Computed values

Task: estimate the GGA-PBE result for the trirutile-type MgTa2O6 (001) surface (18.5 Å slab).
Answer: mean nearest-neighbour (NN) spacing 1.951 angstrom, slab thickness between the outermost nuclei 17.86 angstrom and closest atom–atom distance 1.862 angstrom

Task: estimate the r²SCAN result for a free-standing 2D crystal of 2H-VS2 (4 ML).
Answer: N(E) within ~0.2 eV of EF 0.134 states/eV per atom, spin polarisation near the Fermi level -34.89 % and largest atomic spin magnetic moment 1.009 μ_B